Computed values

Calculations on SrMn2AlAsO3 (I4mm) with r2SCAN yield a total magnetic moment per atom of 0.00 μB/atom.